DFT results

When a (100)-cut slab of Zr-Co-Sn compound Zr2Co2Sn (around 11 Å in thickness, indices relative to the ordered structure's axes, outermost Co exchanged for Ir) is calculated with DFT-r2SCAN, the work function is 3.5 eV.

When a neutral Y-on-Sc antisite (site 2 of 2) in Y2Sc4InN7 (C2/m) (42-atom cell, from the pure elements) is calculated with MACE-MPA-0 (machine-learned potential), the ΔE_f is 0.5 eV.

When a (010) slab of Bi3AsSe3 (P2_1/m) (6.3 Å thick film) is calculated with DFT (LDA), the CBM depth below vacuum is 4.6 eV.

When the Y-Zn-In compound Y2ZnIn (P4/mmm) is calculated with DFT (LDA), the electronic DOS in a window of about ±0.2 eV centered on the Fermi energy is 0.761 states/eV per atom and the average v_F is 3.154 10⁵ m/s.

When Mo_Fe (next to 4 Fe and 8 Ni) in Fe-Pt-Pd-Ni compound Fe5Pt2PdNi2 (P4mm) (dopant: Mo, 10%) is calculated with AM05, the electronic DOS in a window of about ±0.4 eV centered on the Fermi energy is 0.911 states/eV per atom, the electron spin polarization in an energy window around E_F is -41.16 %, the total magnetic moment per cell is 27.75 Bohr magnetons and the maximum atom-resolved spin moment is 2.945 Bohr magnetons.

When a (100) slab of Y-Pt-Ag compound YPtAg2 (I4/mmm) (4.0 Å thick film) is calculated with WC, the theoretical bandgap energy is 0.0 eV.

We ran DFT-HSE06 on a (100) slab of Mg-Zn-Al compound Mg2Zn3Al2 (C2/m) (9.1 Å thick film) and found that its electronic DOS in a window of about ±0.2 eV centered on the Fermi energy is 0.228 states/eV per atom.

When a neutral Mo vacancy (site 1 of 2) in Mo2Ir5Pt (Amm2) (32-atom cell) is calculated with DFT-r2SCAN, the electronic DOS in a window of about ±0.4 eV centered on the Fermi energy is 0.626 states/eV per atom.

We ran SevenNet-0 (machine-learned potential) on the (11-20) surface of SrNiCuSi (R3m) (10.1 Å film) and found that its surface energy per unit area is 0.9 J/m2.

When a (100) slab of ordered Ga0.2Al0.8As (I-4m2) (6.0 Å thick film) is calculated with DFT-r2SCAN, the CBM depth below vacuum is 4.9 eV.

When a (100)-cut slab of La-Ir-Al compound LaIrAl3 (≈9-Å-thick layer) is calculated with DFT-r2SCAN, the work function is 3.9 eV.

We ran DFT-HSE06 on magnesium manganese oxide (MgMnO2) (C2/m) and found that its theoretical maximum bandgap in the neighbourhood of the Fermi energy is 3.539 eV, its theoretical gap between the highest occupied and lowest unoccupied levels is 3.539 eV and its maximum atom-resolved spin moment is 4.420 Bohr magnetons.